DFT results

With r²SCAN+rVV10 with HSE06 band edges, we obtain for the H(i) defect in CdZnSe2 [I-42d] (in the growth that favours it most) a formation energy with the Fermi level at midgap of 1.70 eV.

With r²SCAN with HSE06 band edges, we obtain for the H(i) defect in LiGeSe2 [P-1] (in the growth that favours it most) (remark: further charges may be stable) a formation energy with the Fermi level at midgap of 1.21 eV.

With r²SCAN+rVV10 with HSE06 band edges, we obtain for the Cd(Rb) defect in Rb2CdCl4 [I4/mmm] (in the growth that favours it most) a formation energy with the Fermi level at midgap of 0.30 eV.

With r²SCAN+rVV10 with HSE06 band edges, we obtain for Mg on Cu's site in Cu2BeSiTe4 [I-42m] (in the growth that favours it most) (remark: further charges may be stable) a formation energy with the Fermi level at midgap of 1.05 eV.

Calculations on the V(O) defect in orthorhombic perovskite CaZrO3 (site 4c at 0.46 0.25 0.61, in the growth that favours it most) with r²SCAN with HSE06 band edges (remark: further charges may be stable) yield a formation energy with the Fermi level at midgap of -1.15 eV.

With r²SCAN with HSE06 band edges, we obtain for the Sb(Te) defect in beta-TeO3 (in equilibrium with the phases into which the crystal would decompose) (remark: further charges may be stable) a formation energy with the Fermi level at midgap of 1.47 eV.

With r²SCAN with HSE06 band edges, we obtain for the Mg(Ga) defect in wurtzite GaP (in the growth that favours it most) a formation energy with the Fermi level at midgap of 0.31 eV.

With r²SCAN with HSE06 band edges, we obtain for the Hf(Sr) defect in cubic SrTiO3 [Pm-3m] (in the growth that favours it most) (remark: further charges may be stable; The perfect crystal gains by a distortion that a defect or a carrier set off in another calculation, so it is probably unstable at 0 K, and these numbers are for the undistorted form) a formation energy with the Fermi level at midgap of -1.97 eV.

With r²SCAN+rVV10 with HSE06 band edges, we obtain for the Cd(Se) defect in Cd4BeSe5 [I-4] (site 8g at 0.09 0.82 0.78, in the growth that favours it most) a formation energy with the Fermi level at midgap of 1.59 eV.

With r²SCAN with HSE06 band edges, we obtain for Ag on K's site in K3P6N11 [P4132] (site 4a at 0.38 0.38 0.38, in equilibrium with the phases into which the crystal would decompose) a formation energy with the Fermi level at midgap of 2.53 eV.

With r²SCAN+rVV10 with HSE06 band edges, we obtain for Ni on Ga's site in YGaS3 [Ama2] (in the growth that favours it most) a formation energy with the Fermi level at midgap of 1.26 eV.

With r²SCAN with HSE06 band edges, we obtain for N on Se's site in Cu3In2GaSe6 [C2] (site 4c at 0.23 0.13 -0.0, in the growth that favours it most) a formation energy with the Fermi level at midgap of 2.43 eV.